Simulation summary

PBEsol on rescaled r²SCAN geometries run on tantalum nitride (TaN) (P-62m), O trapped at a vacancy of Ta, energetically most favorable Ta site, O adjacent to 3 Ta and 6 N, including the cost of creating the vacancy, relative to gas-phase O2 and elemental Ta (remark: not checked against measurements) finished: solution energy E_sol excluding zero-point energy = 0.83 eV, ZPE-corrected solution energy (ZPE from r2SCAN) = 0.89 eV
PBEsol on r²SCAN geometries run on Ta (Im-3m), Cu at an interstitial site (Cu(i)) (remark: not checked against measurements) finished: solution energy of Cu relative to bulk Cu = 3.78 eV
HSE06 on r²SCAN geometries run on interstitially incorporated Rh in amorphous Al2O3, +3 charge state, Fermi level at the middle of the gap, averaged over supercells using the most stable site in each (remark: not checked against measurements; a learned potential made the glass) finished: solution energy with a gas-phase Rh atom as reference = -0.20 eV
r²SCAN+rVV10 on rescaled r²SCAN geometries run on TaC (Fm-3m), Cl trapped at a vacancy of Ta, Cl next to 5 Ta and 9 C, host C displaced off the lattice sites, including the vacancy's formation, Cl taken from HCl with release of H2, removed Ta referred to the pure element (remark: not checked against measurements) finished: solution energy E_sol excluding zero-point energy = 7.98 eV, ZPE-corrected solution energy (ZPE from r2SCAN) = 7.98 eV
DFT (r2SCAN) run on titanium silicide (TiSi2) (Fddd), Pd atom occupying a Ti lattice site (PdTi) (remark: not checked against measurements) finished: dissolution energy of Pd with elemental bulk Pd and Ti as reference states = 1.70 eV
r²SCAN+rVV10 on r²SCAN geometries run on interstitially incorporated Mo in amorphous GeSe2, +1 charge state, Fermi level at the middle of the gap, averaged over supercells using the most stable site in each (remark: not checked against measurements; a learned potential made the glass; the guest binds to a flaw of the glass in some cells; the glass settled further in some cells) finished: solution energy referenced to bulk Mo = 0.11 eV, solution energy with a gas-phase Mo atom as reference = -5.88 eV
optB86b-vdW on r²SCAN geometries run on Cu-Al compound CuAl2 (I4/mcm), Hf atom occupying a Cu lattice site (HfCu) (remark: not checked against measurements) finished: dissolution energy of Hf with elemental bulk Hf and Cu as reference states = 1.70 eV
DFT (r2SCAN) run on interstitially incorporated Mo in amorphous HfAl2O5, +1 charge state, Fermi level at the middle of the gap, averaged over supercells using the most stable site in each (remark: not checked against measurements; a learned potential made the glass; charge or spin leaves the guest in some cells; the glass settled further in some cells) finished: solution energy referenced to bulk Mo = 3.36 eV, solution energy with a gas-phase Mo atom as reference = -2.25 eV
DFT (r2SCAN) run on niobium nitride (Nb2N) (P-31m), Ni atom occupying a N lattice site (NiN), lowest-energy inequivalent site, rich limits bounded by the elemental phases or spontaneous vacancy formation, competing compounds not considered (remark: not checked against measurements) finished: E_sol(Ni), Nb-rich, μ_Ni = E_bulk(Ni) = 2.19 eV, E_sol(Ni), N-rich, μ_Ni = E_bulk(Ni) = 5.35 eV
RPBE on r²SCAN geometries run on interstitially incorporated Cu in amorphous WSi2, geometry-optimized from the largest cavities, site average (remark: not checked against measurements; a learned potential made the glass) finished: solution energy referenced to bulk Cu = 0.04 eV
RPBE on r²SCAN geometries run on CoSi2 (Fm-3m), Mn on Co's site, rich limits set by the pure elements or spontaneous vacancies, ignoring other compounds (remark: not checked against measurements) finished: E_sol(Mn), Co-rich, μ_Mn = E_bulk(Mn) = 1.27 eV, E_sol(Mn), Si-rich, μ_Mn = E_bulk(Mn) = 0.04 eV
optB86b-vdW on r²SCAN geometries run on molybdenum nitride (Mo2N) (I4_1/amd), Cu atom occupying a N lattice site (CuN), rich limits from the elemental reference phases or the onset of spontaneous vacancy formation, neglecting secondary compound phases (remark: not checked against measurements; the host's order may not be its lowest; the perfect host can distort, which makes this less sure) finished: E_sol(Cu), Mo-rich, μ_Cu = E_bulk(Cu) = 4.12 eV, E_sol(Cu), N-rich, μ_Cu = E_bulk(Cu) = 4.62 eV
DFT (r2SCAN) run on one additional Mg atom in an sp²-bonded amorphous BN network, defect charge 0, energetically preferred site of each cell, arithmetic mean over cells (remark: not checked against measurements; the glass is a bond-switching model; the glass settled further in some cells) finished: solution energy referenced to bulk Mg = -1.71 eV, solution energy with a gas-phase Mg atom as reference = -3.42 eV
DD-PBE0 on r²SCAN geometries run on interstitial Mg atom in organosilicate glass (SiCOH) with CH3:Si = 1:1, defect charge 0, energetically preferred site of each cell, arithmetic mean over cells (remark: not checked against measurements; the glass is a bond-switching model) finished: solution energy with a gas-phase Mg atom as reference = -0.38 eV
RPBE on r²SCAN geometries run on interstitially incorporated Zn in amorphous TaC, geometry-optimized from the largest cavities, site average (remark: not checked against measurements; a learned potential made the glass; the glass settled further at some sites) finished: solution energy referenced to bulk Zn = 0.38 eV
r²SCAN on r²SCAN+rVV10 geometries run on amorphous SiO2, one HF molecule, at one cell's lowest site, centred 2.58 Å from the nearest atom of the undisturbed glass, closest contact H to O 1.67 Å (remark: not checked against measurements; a learned potential made the glass) finished: gas insertion energy E_ins (w.r.t. the free gas, negative for binding) = -0.36 eV